Calculated properties

AlBiS2 (P2/c) by RPA@r2SCAN (remark: doubtful: it includes the strain energy of another functional's geometry) -> E_form -1.01 eV atom⁻¹
Au4Hf2Se5S (Pm) by DFT-LDA (remark: doubtful: it includes the strain energy of another functional's geometry) -> E_form -0.55 eV atom⁻¹
NiCuPTe2 (Cmc2_1) by DFT (PBEsol) -> E_form -0.09 eV atom⁻¹
MoSn2 (P6_222) by r2SCAN meta-GGA -> E_form 0.06 eV atom⁻¹
Hf5Au3 (P4/mmm) by HSE06 hybrid DFT -> E_form -0.42 eV atom⁻¹
V5NiSi2 (P-4m2) by DFT (PBEsol) -> E_form -0.49 eV atom⁻¹
Sn2Cd3S3Se2 (Imm2) by r2SCAN meta-GGA -> E_form -0.47 eV atom⁻¹
ZnLi7 (Fm-3m) by HSE06 hybrid DFT (remark: doubtful: it includes the strain energy of another functional's geometry) -> E_form -0.03 eV atom⁻¹
WCo6 (I4/mmm) by PET-OMat-S (machine-learned potential) -> E_form 0.09 eV atom⁻¹
Mg4La2AuAg (Amm2), Amm2 order with 44% unlike pairs by r2SCAN meta-GGA -> E_form -0.40 eV atom⁻¹
W3MoSe2Te6 (P3m1) by DFT (PBEsol) (remark: doubtful: it includes the strain energy of another functional's geometry) -> E_form -0.20 eV atom⁻¹
K2NaLaF6 (P4/mcc) by vdW-DF-cx (remark: doubtful: it includes the strain energy of another functional's geometry) -> E_form -3.29 eV atom⁻¹
Fe2RuB3 (R32) by RPA@r2SCAN -> E_form -0.10 eV atom⁻¹
FrLiHgSe2 (I-4m2) by DFT (PBEsol) -> E_form -0.89 eV atom⁻¹
Fe2Pt7 (P-62m) by PET-OMat-S (machine-learned potential) -> E_form -0.12 eV atom⁻¹
MgHg2Pb2Se5 (I-4m2) by PET-OMAD-S (machine-learned potential) -> E_form -0.42 eV atom⁻¹